First-principles data

When BaSrTiO4 in I4mm is calculated with DFT (r2SCAN), the electron-polaron mass m_pol is 2.3 m0.
When the 193Ir Mössbauer spectrum of La8IrIn3 in P6_3mc, No. 186 is calculated with DFT (r2SCAN), the quadrupole splitting (QS) at the Ir site is 0.08 mm/s, the principal EFG component Vzz at the Ir site is 0.49 ×10²¹ V/m² and the iridium electric field gradient (EFG) asymmetry parameter is 0.00.
When FeCo2Pt in I-4m2, No. 119 is calculated with DFT (r2SCAN), the principal EFG component Vzz at the Pt site is 1.06 ×10²¹ V/m² and the platinum electric field gradient (EFG) asymmetry parameter is 0.00.
When AgCuNiF6 in P-31c (at 300 K) is calculated with r²SCAN+U, the median mean free path Λ of thermal energy carriers is 9.2 nm, the thermal-conductivity-weighted median phonon group velocity is 1.8 km/s and the τ_median of heat-conducting phonons is 4.8 ps.
When manganese(II) hexacyanoruthenate(II) in P-31m, No. 162 (calculated at 300 K) is calculated with DFT (r2SCAN), the Γ_4ph as a percentage of Γ_total for heat-carrying phonons is 10 and the tunnelling contribution as a percentage of thermal conductivity is 8.
When a Pd-on-Zn antisite defect in Sr2ZnPdO5 in Cmc2_1, No. 36 is calculated with r²SCAN with HSE06 band edges, the (+/0) CTL above the VBM is 1.39 eV and the donor ionization energy (+/0) is 0.53 eV.
We ran hybrid DFT (HSE06) on a Si-on-As antisite defect in chalcopyrite cadmium silicon arsenide and found that its acceptor ionization energy (0/-) is 0.35 eV and its (0/-) CTL below the CBM is 1.08 eV.
When Cr replacing Sc in K4Er3ScO8 in R-3m, No. 166 is calculated with r²SCAN with HSE06 band edges (remark: 4f levels left out), the (-/2-) CTL below the CBM is 0.08 eV.
When the 197Au Mössbauer spectrum of La2AuZn3Al4 in P-4m2, No. 115 is calculated with DFT (r2SCAN), the quadrupole splitting (QS) at the Au site is -1.70 mm/s, the principal EFG component Vzz at the Au site is -16.0 ×10²¹ V/m² and the gold electric field gradient (EFG) asymmetry parameter is 0.00.
When V5Cr4Zn in P4/mmm, No. 123 is calculated with r²SCAN+SOC, the MAE per unit volume is -0.0030 MJ/m³ and the magneto-crystalline anisotropy energy E_MCA is -0.0003 meV per magnetic atom.
We ran DFT (r2SCAN) on MgIrCu in Imma, No. 74 and found that its magnitude of CQ(Ir) is 526 MHz and its highest zero-field quadrupole resonance frequency of the Ir nuclei is 263 MHz.
We ran DFT (r2SCAN) on KSbB2O6 in Cc, No. 9 (calculated at 300 K) and found that its Γ_4ph as a percentage of Γ_total for heat-carrying phonons is 8 and its tunnelling contribution as a percentage of thermal conductivity is 11.
We ran DFT (r2SCAN) on Ti4InBi in Cmmm, No. 65 (remark: The state that began with all its spins parallel has moments of quite other sizes, and lies 11 meV per spin above this order in r2SCAN, which is far more than in the model. So its spins don't follow the model, and none of these values can be relied on) and found that its θCW is 424 K.
When La replacing Ba in Ba2Ga6O11 in Pnnm, No. 58 (4g (0.39, 0.64, 0), in the defect's most favourable growth limit) is calculated with r²SCAN with HSE06 band edges (remark: further charges may be stable), the energy of defect formation with the Fermi level at the gap centre is -0.57 eV.
When AgPoBr4 in Cccm, No. 66 is calculated with r²SCAN+rVV10, the visible light transmittance of a 10 nm film is 70 %.
When Y2NiIr2 in Immm, No. 71 is calculated with DFT (r2SCAN), the principal EFG component Vzz at the Ir site is -33.2 ×10²¹ V/m², the iridium electric field gradient (EFG) asymmetry parameter is 0.92, the magnitude of CQ(Ir) is 655 MHz and the highest zero-field quadrupole resonance frequency of the Ir nuclei is 371 MHz.
When K2Hg2NiBr8 in C2/m, No. 12 is calculated with r²SCAN+U+rVV10, the ΔE to next VB (same spin) is 0.32 eV.
We ran r²SCAN+rVV10 on CuS(0001)/BaO2H2(001) and found that its closest atomic contact across the interface is 1.94 Å and its dipole potential step across the interface is 1.06 eV.
We ran r²SCAN+rVV10 on the 193Ir Mössbauer spectrum of Ba2IrIn in Cm, No. 8 and found that its Ir isomer shift relative to Ir metal is 1.12 mm/s, its quadrupole splitting (QS) at the Ir site is -4.64 mm/s, its principal EFG component Vzz at the Ir site is -26.2 ×10²¹ V/m² and its iridium electric field gradient (EFG) asymmetry parameter is 0.97.
We ran r²SCAN+rVV10 shifted to the HSE06 gap on K4Ru2OBr10 in I4/mmm, No. 139 and found that its linear absorption coefficient (direct transitions, 589 nm) is 16 per μm.
When Au replacing Si in zinc-blende GeSi is calculated with DD-RSH-CAM, the ZPL energy for hole capture by the -1 charge state is 0.61 eV, the reorganization energy for hole capture by the q = -1 defect is 0.12 eV, the mean phonon energy ħω for hole capture at q = -1 is 30 meV, the photoluminescence peak energy for radiative recombination of a valence-band hole with the defect in charge state -1 is 0.49 eV and the luminescence band width at 300 K for capture of a hole by the defect with charge -1 is 0.19 eV.
When trigonal SiO2(01-11)/SrF2(110) is calculated with r²SCAN+rVV10, the ideal work of separation is 0.83 J/m² and the dipole potential step across the interface is 2.03 eV.
When TaFeRhPt in Pmmm, No. 47 is calculated with r²SCAN+SOC, the MAE per unit volume is 0.29 MJ/m³, the magneto-crystalline anisotropy energy E_MCA is 0.11 meV per magnetic atom, the anisotropy field is 1.9 T, the magnetic hardness parameter is 1.56 and the theoretical (BH)_max is 30 kJ/m³.
When Mn replacing Ca in beta-C2S (Wyckoff 4e, fractional coordinates (0.02, 0.0, 0.3), defect formation energy minimized over allowed chemical potentials) is calculated with r²SCAN with HSE06 band edges (remark: further charges may be stable), the energy of defect formation with the Fermi level at the gap centre is 0.93 eV.
We ran r²SCAN+rVV10 with HSE06 band edges on Pnnm PtGe2(010) on Pnma CsPbBr3(010) (remark: this method failed a lab check: a barrier's change between two metals on one substrate) and found that its n-type Schottky barrier height is 0.64 eV.
When the 193Ir Mössbauer spectrum of Zr3IrPd in Cmcm, No. 63 is calculated with DFT (r2SCAN), the quadrupole splitting (QS) at the Ir site is -1.18 mm/s, the principal EFG component Vzz at the Ir site is -7.60 ×10²¹ V/m² and the iridium electric field gradient (EFG) asymmetry parameter is 0.23.
We ran DFT (r2SCAN) on NiSnOS in P-1, No. 2 and found that its number of 3d electrons per nickel atom in filled states is 8.5, its VBM-referenced center of mass of the occupied Ni 3d partial DOS is -2.48 eV, its number of 5s electrons per tin atom in filled states is 1.5, its VBM-referenced center of mass of the occupied Sn 5s partial DOS is -5.34 eV, its number of 5p electrons per tin atom in filled states is 1.4 and its VBM-referenced center of mass of the occupied Sn 5p partial DOS is -3.47 eV.
We ran HSE06+SOC on negative charge carriers (e⁻) in Pd2Sb in Cmc2_1, No. 36 and found that its Seebeck coefficient S at T = 300 K and doping concentration 1e+18 cm⁻³ is -3 uV/K, its Seebeck coefficient S at T = 300 K and doping concentration 1e+19 cm⁻³ is -3 uV/K, its Seebeck coefficient S at T = 300 K and doping concentration 1e+20 cm⁻³ is -3 uV/K and its Seebeck coefficient S at T = 300 K and doping concentration 1e+21 cm⁻³ is 1 uV/K.
We ran r²SCAN+rVV10 on Sr4Ir in Cmce, No. 64 and found that its total spin magnetization with SOC is 0.26 μB per formula unit.
We ran DFT (r2SCAN) on Ca5Si2Sb in I4/mcm, No. 140 and found that its cell volume per atom is 27.8 Å^3/atom.
When Na2AgICl6 in P1, No. 1 is calculated with r²SCAN+rVV10 shifted to the HSE06 gap, the linear absorption coefficient (direct transitions, 589 nm) is 19 per μm.
We ran DFT (r2SCAN) on ZrAsO4 in Cm, No. 8 and found that its per-axis rms displacement of Zr atoms from equilibrium at 0 K is 0.034 Å, its per-axis rms displacement of As atoms from equilibrium at 0 K is 0.036 Å and its per-axis rms displacement of O atoms from equilibrium at 0 K is 0.062 Å.